DFT results

formula; space group; case; method; remark; result
tetragonal Au3GaBi2; I4/mmm; with the lattice vectors of Au3SnBi2; optB88-vdW; doubtful; N(E) within ~0.2 eV of EF 0.450 states/eV per atom
rhombohedral Ba4As2HBr; R-3m; -1.5% (0001) biaxial strain; GGA-PBEsol; doubtful; static dielectric constant κ 19.3